Crystal; Symmetry; System; Theory; Remark; Result; expt.
NiFeSe2; No. 115; -; HSE06; "not the ground state; doubtful: it includes the strain energy of another functional's geometry"; formation energy -0.3 eV/atom; -
ZrRuNiIn; No. 216; -; LDA; -; "density of states within about 0.2 eV of the Fermi level 0.721 states/eV per atom; mean Fermi velocity 3.648 10⁵ m/s"; -
PoAl2S4; I4/m; -; optB88-vdW; -; formation energy -1.1 eV/atom; -
YMoGa; P4/nmm; -; HSE06; -; "density of states within about 0.2 eV of the Fermi level 0.350 states/eV per atom; spin polarisation near the Fermi level 42.24 %; largest spin moment on one atom 0.252 μB"; -
Ge5SSe3Te; No. 160; +1% biaxial strain in the (0001) plane; r2SCAN; -; volume 24 Å³/atom; -
Co2SbAsS2; No. 4; +1% uniaxial strain along [001]; HSE06; -; "lattice constant a 5.680 Å; lattice constant b 5.681 Å; lattice constant c 5.753 Å; density 6.775 g/cm³; mean distance to the nearest neighbour 2.312 Å; shortest distance from Sb to its first shell of neighbours 2.437 Å"; -
SrNbNO2; No. 46; -; r2SCAN; -; volume 13 Å³/atom; -
AgCuZnSiSe4; I-4; -1% biaxial strain in the (100) plane; HSE12; -; lowest optical phonon at the zone centre (negative if imaginary) 51.65 cm⁻¹; -
ScSb3Ga4O12; No. 3; -; r2SCAN; doubtful: the cell and its end members may not have kept one structure; energy of mixing from ScGaO3 and SbGaO3 in the Pcca structure 18.14 meV/atom; -
moganite (SiO2); C2/c; +0.5% biaxial strain in the (010) plane; MACE-MPA-0 (machine-learned potential); -; "energy relative to the unstrained cell 0.203 meV/atom; mean in-plane stress, positive in tension 0.494 GPa"; -
BeZn3S4; No. 215; -; HSE06; doubtful: it includes the strain energy of another functional's geometry; formation energy -1.0 eV/atom; -
CoNiCu; P4mm; -; PBEsol; -; volume 11 Å³/atom; -
Ca5NbO6; No. 12; +2.4% uniaxial strain along [100]; PET-OMat-S (machine-learned potential); -; lowest optical phonon at the zone centre (negative if imaginary) 141.2 cm⁻¹; -
Ca2In3GaTe8; No. 6; +1.2% biaxial strain in the (010) plane; HSE06; -; "lattice constant a 6.819 Å; lattice constant b 11.52 Å; lattice constant c 6.899 Å; density 5.207 g/cm³; mean distance to the nearest neighbour 2.825 Å; shortest distance from Ca to its first shell of neighbours 3.333 Å"; -
Ga2Al2N3P; No. 156; +1.6% uniaxial strain along [1-100]; PBEsol; -; volume 13 Å³/atom; -
CaTi2Ir2; No. 139; at 7.5 GPa; rMS-RPBEl; -; density of states within about 0.2 eV of the Fermi level 0.760 states/eV per atom; -
h-MgO; P63/mmc; -; HSE06; -; calculated smallest direct gap 5.048 eV; MgO (magnesia, Fm-3m): band gap 7.8 eV
Nb2CuGe; No. 123; -; PBEsol; -; "density of states within about 0.2 eV of the Fermi level 0.418 states/eV per atom; mean Fermi velocity 5.277 10⁵ m/s; shear modulus (Hill average) 52.63 GPa; Young's modulus (Hill average) 144.0 GPa; elastic constant C11 204.4 GPa; elastic constant C12 187.8 GPa"; -
Al2SSe2; No. 9; +2% biaxial strain in the (010) plane, other dimensions held; DD-r2SCANH; -; calculated smallest direct gap 4.329 eV; -
Ga4Al4TeSe7; No. 156; -2% uniaxial strain along [11-20]; rVV10; -; calculated smallest direct gap 0.539 eV; -
ScPt2Sn; No. 194; -; PBEsol; -; formation energy -1.0 eV/atom; -
MgZn4O5; No. 119; -; MS-PBEl; -; formation energy -1.6 eV/atom; -
Ti2InC MAX phase; -; -; WC; -; density of states within about 0.2 eV of the Fermi level 0.317 states/eV per atom; -
Sc2AgIn; Fm-3m; -; BEEF-vdW; -; formation energy -0.3 eV/atom; -
Sn4S3Te; No. 12; -; PBEsol; -; "shear modulus (Hill average) 28.67 GPa; Young's modulus (Hill average) 73.47 GPa; Poisson's ratio (Hill average) 0.281; longitudinal speed of sound in a polycrystal 4.055 km/s; transverse speed of sound in a polycrystal 2.237 km/s; elastic Debye temperature 252.8 K"; -
MgZn3O4; No. 160; -; PET-MAD-S 1.6 (machine-learned potential); -; "mean lattice thermal conductivity at 300 K 35.28 W/(m K); lattice thermal conductivity across the c axis at 300 K 41.19 W/(m K); lattice thermal conductivity along the c axis at 300 K 23.46 W/(m K); mean lattice thermal conductivity at 300 K with a single isotope of each element 38.75 W/(m K)"; -
KSrHgAs; No. 216; on the lattice of KSrHgSb; WC; -; calculated band gap 0.8 eV; -
Ag2TlBiCl6; No. 146; +2% biaxial strain in the (0001) plane; r2SCAN; without LO-TO splitting; highest zone-center phonon frequency 251 cm-1; -
HfZrTiS6; No. 156; -; vdW-DF3-opt2; -; volume 21 Å³/atom; -
YInSe2; No. 160; -; LDA; -; mean electron effective mass 0.42 m_e; -
Cd2PbSe2S2; No. 42; -; LDA; -; mean electron effective mass 0.10 m_e; -
CaRh2TlSi; No. 107; at 5 GPa; r2SCAN; -; density of states within about 0.2 eV of the Fermi level 0.377 states/eV per atom; -